Calculated properties

MACE-MPA-0 (machine-learned potential) predicts that AlCu (R-3m) has a total energy with respect to the P-1 structure of 87.62 meV/atom.